ωB97M-V/SMD//B3LYP-D4 predicts that the second transition state of In-As bond breaking during aqueous etching of InAs with HF (modeled by the In(OH)2(H2O)-AsH2 cluster) (1 further explicit water, etchant at 1 mol/L, a path on which the metal first binds the new group; at this point: 3 H transfers) has a WBI(In–As_leaving) of 0.76, an IAO-derived charge of the indium center of 1.45 e and a charge of the departing As atom in the intrinsic atomic orbital basis of 0.08 e.

ωB97M-V/SMD//B3LYP-D4 gives the second saddle point along the aqueous acid-hydrolysis pathway for In-As bond scission in In(OH)2(H2O)-AsH2 by H3O⁺ (InAs cluster model) (2 further explicit waters, etchant at 1 mol/L, hydrolysis; at this point: In-As breaks) a WBI(In–As_leaving) of 0.14, an IAO-derived charge of the indium center of 1.59 e and a charge of the departing As atom in the intrinsic atomic orbital basis of 0.16 e.